First-principles data

formula; symmetry; functional; L*; redness (a*); b* coordinate in CIELAB colour space; CIE 1976 a,b chroma
Na2AuSb2; C2/m; r²SCAN+rVV10; 69; 0.00; -4; 4